{"compound": "SnGe4Si", "space_group": "P3m1", "system": "As substituting for Ge (next to 1 Si and 3 Sn), 1 in 16", "method": "PBEsol", "remark": "doubtful", "energy of substitution [eV]": 0.02}
{"compound": "Al5NAs3Sb", "space_group": "Cm", "system": "Te substituting for As (site 1 of 3), 1 in 18", "method": "BEEF-vdW", "remark": "doubtful: it includes the strain energy of another functional's geometry", "energy of substitution [eV]": 0.64}
{"compound": "trigonal ZrTaC2", "space_group": "P3m1, No. 156", "system": "hafnium on the tantalum site (Hf_Ta) (site 2 of 3), 1 out of 9", "method": "SG4", "remark": "doubtful: it includes the strain energy of another functional's geometry", "energy of substitution [eV]": -0.74}
{"compound": "orthorhombic BaCu2Al3", "space_group": "Cmcm, No. 63", "system": "gold on the copper site (Au_Cu), 1 out of 8", "method": "PBEsol", "energy of substitution [eV]": -0.66}
{"compound": "monoclinic ordered InP0.375As0.625", "space_group": "Cm, No. 8", "system": "mercury on the indium site (Hg_In) (site 6 of 6), 1 out of 16", "method": "r2SCAN+rVV10", "energy of substitution [eV]": 1.57}
{"compound": "SrCa4O5", "space_group": "C2/m", "system": "P substituting for O (next to 4 Ca and 2 Sr), 1 in 15", "method": "r2SCAN", "energy of substitution [eV]": 7.26}
{"compound": "monoclinic Ti4GaGe7", "space_group": "C2, No. 5", "system": "aluminum on the germanium site (Al_Ge) (site 1 of 5), 1 out of 28", "method": "r2SCAN+rVV10+SOC", "remark": "doubtful: it includes the strain energy of another functional's geometry", "energy of substitution [eV]": 0.04}
{"compound": "D022 TaPd3", "system": "lutetium on the palladium site (Lu_Pd) (site 1 of 2), 1 out of 27", "method": "PET-OMat-S (machine-learned potential)", "energy of substitution [eV]": 1.02}
{"compound": "tetragonal LiLa2CuO2S2", "space_group": "P-4m2, No. 115", "system": "magnesium on the copper site (Mg_Cu), 1 out of 4", "method": "MACE-MPA-0 (machine-learned potential)", "energy of substitution [eV]": -0.92}
{"compound": "tetragonal PdZn8", "space_group": "I4/mmm, No. 139", "system": "magnesium on the zinc site (Mg_Zn) (next to 2 Pd and 10 Zn), 1 out of 24", "method": "WC", "remark": "doubtful: it includes the strain energy of another functional's geometry", "energy of substitution [eV]": -0.03}
{"compound": "moissanite-6H (SiC)", "system": "cadmium on the silicon site (Cd_Si) (site 3 of 3), 1 out of 24", "method": "r2SCAN", "energy of substitution [eV]": 5.92}
{"compound": "triclinic Au5Ag2In6Sb2", "space_group": "P1, No. 1", "system": "germanium on the indium site (Ge_In) (site 4 of 6), 1 out of 12", "method": "r2SCAN", "energy of substitution [eV]": 0.89}
{"compound": "La2W2O9", "space_group": "P-1", "system": "As substituting for W (5-fold site), 1 in 4", "method": "HSE06", "remark": "doubtful: two programs disagree under PBEsol", "energy of substitution [eV]": 5.29}
{"compound": "Y4SnBi2", "space_group": "I-42d", "system": "Pb substituting for Sn, 1 in 4", "method": "AM05", "remark": "doubtful: it includes the strain energy of another functional's geometry", "energy of substitution [eV]": 0.51}
{"compound": "monoclinic Cd3ZnSe2Te2", "space_group": "Pm, No. 6", "system": "copper on the cadmium site (Cu_Cd) (site 2 of 3), 1 out of 12", "method": "BEEF-vdW", "energy of substitution [eV]": 1.51}
{"compound": "AlB2-type MgB2", "space_group": "P6/mmm, No. 191", "system": "gallium on the boron site (Ga_B), 1 out of 48", "method": "r2SCAN+rVV10", "energy of substitution [eV]": 2.14}
{"compound": "Zr2Si", "space_group": "I4/mcm", "system": "Nb substituting for Si, 1 in 8", "method": "MS1", "remark": "doubtful: it includes the strain energy of another functional's geometry", "energy of substitution [eV]": 3.37}
{"compound": "zinc-blende CdS", "space_group": "F-43m", "system": "Re substituting for Cd, 1 in 16", "method": "PET-MAD-S 1.6 (machine-learned potential)", "energy of substitution [eV]": 4.39}
{"compound": "monoclinic GeSiC3", "space_group": "Cm, No. 8", "system": "tin on the carbon site (Sn_C) (site 6 of 6), 1 out of 18", "method": "HSE06", "energy of substitution [eV]": 0.74}
{"compound": "stishovite (SiO2)", "space_group": "P4_2/mnm, No. 136", "system": "beryllium on the silicon site (Be_Si), 1 out of 16", "method": "r2SCAN", "energy of substitution [eV]": 5.68}
{"compound": "Y4Rh3Au", "space_group": "P4/mmm", "system": "Lu substituting for Y (13-fold site), 1 in 16", "method": "HSE06", "remark": "doubtful: it includes the strain energy of another functional's geometry", "energy of substitution [eV]": -0.09}
{"compound": "cubic NbC", "system": "lead on the niobium site (Pb_Nb), 1 out of 16", "method": "r2SCAN", "energy of substitution [eV]": 7.83}
{"compound": "rock-salt SrO", "space_group": "Fm-3m", "system": "Bi substituting for Sr, 1 in 16", "method": "TPSS", "remark": "doubtful: it includes the strain energy of another functional's geometry", "energy of substitution [eV]": 5.39}
{"compound": "hexagonal SrAg3Al2", "space_group": "P6/mmm, No. 191", "system": "palladium on the silver site (Pd_Ag), 1 out of 18", "method": "vdW-DF2", "energy of substitution [eV]": -1.25}
{"compound": "trigonal Ga7AlSe5S3", "space_group": "P3m1, No. 156", "system": "indium on the gallium site (In_Ga) (site 4 of 7), 1 out of 21", "method": "SevenNet-l3i5 (machine-learned potential)", "remark": "doubtful: it includes the strain energy of another functional's geometry", "energy of substitution [eV]": 0.11}
{"compound": "monoclinic Y4GeBi2Te", "space_group": "P2/m, No. 10", "system": "antimony on the tellurium site (Sb_Te), 1 out of 4", "method": "HSE06", "energy of substitution [eV]": 0.86}
{"compound": "monoclinic ordered AlAs0.5Sb0.5", "space_group": "Pm, No. 6", "system": "indium on the aluminum site (In_Al) (site 1 of 6), 1 out of 12", "method": "LDA", "remark": "doubtful: it includes the strain energy of another functional's geometry", "energy of substitution [eV]": 0.45}
{"compound": "Cr3Si-type V3Ni", "system": "lead on the vanadium site (Pb_V), 1 out of 24", "method": "r2SCAN+SOC", "remark": "doubtful: it includes the strain energy of another functional's geometry", "energy of substitution [eV]": 1.80}
{"compound": "MnCo3Ga4", "space_group": "P4/mmm", "system": "Pd substituting for Co (8-fold site), 1 in 12", "method": "PBEsol", "energy of substitution [eV]": -0.17}
{"compound": "orthorhombic MnFePtNi5", "space_group": "Pmmm, No. 47", "system": "molybdenum on the manganese site (Mo_Mn), 1 out of 4", "method": "r2SCAN", "energy of substitution [eV]": 1.28}
{"compound": "blue gold (AuIn2)", "system": "mercury on the indium site (Hg_In), 1 out of 16", "method": "PBEsol", "energy of substitution [eV]": 0.34}
{"compound": "tetragonal Ti2IrSi2", "space_group": "P4/mbm, No. 127", "system": "cobalt on the iridium site (Co_Ir), 1 out of 8", "method": "BLYP", "remark": "doubtful: it includes the strain energy of another functional's geometry", "energy of substitution [eV]": 0.84}